Calculated properties

transition-state theory on HSE06-D3(BJ)//r2SCAN+rVV10 (no better than guessing on published processes) run on amorphous WO3 surface (4.1 OH nm⁻²) representing the native oxide on W compared with the amorphous SiO2 surface (4.1 OH nm⁻²), initial uptake of Mo(C6H6)2 with no inhibitor, partial pressure of the precursor: 10 Pa (remark: r2SCAN+rVV10 missed its lab check on sticking probabilities; first steps on ideal surfaces, not a film's selectivity; one patch of a glass that a learned potential made; the limits are for a further step that takes 1 s or no time; the slab has a lower form; this approach missed its lab check on selectivity; uptake on SiO2 may be too low; uptake on oxidised W is rough) finished: lower bound on log₁₀(r_W,ox/r_SiO2) for oxidized W at 150 °C = 0.0, lower bound on log₁₀(r_W,ox/r_SiO2) for oxidized W at 250 °C = 0.0, lower bound on log₁₀(r_W,ox/r_SiO2) for oxidized W at 350 °C = 0.1, upper bound of the log10 uptake-rate ratio of oxidised W to SiO2 at 150 °C = 8.5, upper bound of the log10 uptake-rate ratio of oxidised W to SiO2 at 250 °C = 7.9, upper bound of the log10 uptake-rate ratio of oxidised W to SiO2 at 350 °C = 8.9